Compound; Space group; System; Theory; Result
CaPd6In6; #71; -; r2SCAN; "length of lattice vector a 5.610 angstrom; unit-cell parameter b 9.095 angstrom; unit-cell edge length c 9.742 angstrom"
Nb6FeSn; #200; titanium at the niobium position, 1 in every 24 substituted; r2SCAN; "length of lattice vector a 5.204 angstrom; atomic volume change ΔΩ/Ω0 1.330 %"
HgGa4Sb4Te; R3m; -; HSE06; "length of lattice vector a 4.382 angstrom; unit-cell edge length c 54.25 angstrom; ρ_calc 6.041 g/cc; avg. NN distance rNN 2.667 angstrom; min. internuclear distance 2.636 angstrom"
Co7Al; Fm-3m; Ga substituting for Co (next to 12 Co), 1 in 28; r2SCAN; "length of lattice vector a 7.106 angstrom; average of the 12 shortest interatomic distances from the doping site 2.541 angstrom; atomic volume change ΔΩ/Ω0 0.953 %"
Ag4CuIn; Cm; -; r2SCAN; "length of lattice vector a 14.57 angstrom; unit-cell parameter b 3.005 angstrom; unit-cell edge length c 10.06 angstrom"
Hf2Zr2VS10; P3m1; As substituting for S (site 2 of 10), 1 in 30; r2SCAN+D3(BJ); "length of lattice vector a 3.594 angstrom; unit-cell edge length c 28.75 angstrom; average of the 3 shortest interatomic distances from the doping site 2.667 angstrom; atomic volume change ΔΩ/Ω0 -0.441 %"
Ti3Rh2Au; #123; manganese at the titanium position (next to 8 Rh and 4 Ti), 1 in every 12 substituted; r2SCAN; "length of lattice vector a 2.942 angstrom; unit-cell edge length c 10.71 angstrom; average of the 12 shortest interatomic distances from the doping site 2.742 angstrom; atomic volume change ΔΩ/Ω0 -0.553 %"
CsPH; P1; Ba substituting for Cs (10-fold site), 1 in 12; r2SCAN; "length of lattice vector a 5.443 angstrom; unit-cell parameter b 6.457 angstrom; unit-cell edge length c 6.580 angstrom; average of the 10 shortest interatomic distances from the doping site 3.198 angstrom; atomic volume change ΔΩ/Ω0 -2.386 %"
W3VS7Te; P3m1; -; r2SCAN+D3(BJ); "length of lattice vector a 3.208 angstrom; unit-cell edge length c 25.12 angstrom"
CsLiZrF6; P312; -; HSE06; "length of lattice vector a 5.505 angstrom; unit-cell edge length c 6.517 angstrom; ρ_calc 3.350 g/cc; avg. NN distance rNN 2.133 angstrom; min. internuclear distance 2.014 angstrom"
Au3Ag7Al; P3; -; r2SCAN; "length of lattice vector a 5.716 angstrom; unit-cell edge length c 7.028 angstrom"
Sc2InAlC; P4/mmm; Sn substituting for In, 1 in 6; r2SCAN; "length of lattice vector a 4.605 angstrom; unit-cell edge length c 4.010 angstrom; average of the 12 shortest interatomic distances from the doping site 3.122 angstrom; atomic volume change ΔΩ/Ω0 0.018 %"